Simulation summary

Formula	System	Method	Remark	Result
silanol-terminated SiO2 (α-cristobalite, (101) face) with 4.9 single ≡Si–OH sites per nm²	O atom (in a molecule with no bond to the surface; bonded to C; accepting 2 H bonds from O) of intact adsorbed MeCHO, areal coverage of 0.61 per square nanometer	PBEsol ΔSCF on r2SCAN+rVV10 geometries	its lab check passed, but had no case like this; at best metastable, as a reacted form is lower; less sure, as electrons probably drifted into a level that the hole pulls down	O 1s core ionization energy (relative to the vacuum level of the surface with no adsorbate, calibrated using one experimental peak) 538.95 eV; O 1s chemical shift referenced to the substrate's own O 1s line 1.01 eV
hydroxylated α-Al2O3(0001), with 15.3 bridging OH per nm²	surface O atom (bonded to H and Al, and to Al of the adsorbate; donating 2 H bonds to O; 0.2 Å above the adsorbate-free surface's top heavy atom) beside the adsorbed product of the step O-H* + O-AlMe2* → (O)2AlMe* + CH4 (earlier: AlMe3 monomer binds at O-H and loses Me as CH4), coverage 0.73 per nm²	PBEsol ΔSCF on r2SCAN+rVV10 geometries	its lab check passed, but had no case like this; the product may have lower forms	O 1s core ionization energy (relative to the vacuum level of the surface with no adsorbate, calibrated using one experimental peak) 536.25 eV; O 1s chemical shift referenced to the substrate's own O 1s line 1.91 eV
hydroxylated monoclinic HfO2(-111) surface (2.3 terminal OH/nm², 2.3 bridging OH/nm²)	surface O atom (bonded to Hf, and to Hf of the adsorbate; accepting an H bond from O; level with the adsorbate-free surface's top heavy atom) beside the adsorbed product of the step O-Hf(NMe2)3* → O-Hf(NMe2)(NMeCH2)* + HNMe2 (earlier: Hf(NMe2)4 binds at O-H and loses NMe2 as HNMe2), areal coverage of 0.76 per square nanometer	PBEsol ΔSCF on r2SCAN+rVV10 geometries	its lab check passed, but had no case like this; the product may have lower forms	O 1s core ionization energy (relative to the vacuum level of the surface with no adsorbate, calibrated using one experimental peak) 535.15 eV; O 1s chemical shift referenced to the substrate's own O 1s line -0.20 eV
amorphous InGaZnO4 surface at a coverage of 6.9 OH per nm²	O atom (in C6H17N2OZr; bonded to H and Zr, and to Zn of the surface; accepting an H bond from O, donating an H bond to O) of the adsorbed product of the step O-Zr(NEtMe)3* + H2O → O-Zr(NEtMe)2(OH)* + HNEtMe (earlier: Zr(NEtMe)4 binds at O-H and loses NEtMe as HNEtMe), areal coverage of 0.86 per square nanometer	r2SCAN ΔSCF on r2SCAN+rVV10 geometries	its lab check passed, but had no case like this; one small patch, and a learned potential made the glass; the surface is metastable, as it has a lower form; the product may have lower forms	O 1s core ionization energy (relative to the vacuum level of the surface with no adsorbate, calibrated using one experimental peak) 535.83 eV; O 1s chemical shift referenced to the substrate's own O 1s line 1.28 eV; initial-state O 1s chemical shift referenced to the substrate signal 0.45 eV; core-hole screening contribution to the O 1s BE shift relative to the substrate signal 0.83 eV